Calculated properties

r²SCAN gives an additional magnesium atom in the amorphous CaMgSi₂O₆ matrix (charge state +2, averaged over the lowest-energy site in each cell) (remark: this method missed its lab check; a learned potential made the glass) a nearest-neighbor distance of Mg of 1.94 angstrom.